the reaction Mo((CH3)3CN)2(N(CH3)2)2* → Mo((CH3)3CN)(N(CH3)2)2* + (CH3)3CN* on Mo(321) precovered with 3.0 N(CH3)2 per nm² (1.67 nm² cell) was studied in rev-vdW-DF2 (remark: this method missed its lab check on clean surfaces' barriers; the program warned about an electronic state; an adsorbed state may be short-lived; the saddle has no imaginary mode on a rigid slab), where its activation energy from the adsorbed reactant equals 1.28 eV. Within rev-vdW-DF2, the bond-breaking step that turns adsorbed RuH(PF3) into adsorbed Ru(PF3) plus hydrogen adatom on Al/Ru-terminated RuAl(110) (remark: this method missed its lab check; a ligand is bound by another atom than usual; the barrier may be far too high, as the path may not begin at the reactant's lowest pose) is found to have an activation energy from the adsorbed reactant of 0.53 eV.